DFT (PBEsol) run on RuTiO4, thin film exposing the (010) face, ~13 Å thick ({110} of the parent tetragonal lattice), outermost O replaced by S finished: E_vac − E_F = 5.21 eV
DFT (PBE) run on InSb, (110) film, about 9 Å thick, with N for the outermost Sb finished: calculated bandgap energy = 0.00 eV
hybrid DFT (HSE06) run on ZnCdTe2(11-20) [#156], 4.4 Å thick layer finished: electron affinity = 2.80 eV
DFT (r2SCAN) run on Be2KBO3F2 [#155], neutral O self-interstitial (O_i), 36-atom cell, chemical potentials of the pure elements finished: E_form = 2.30 eV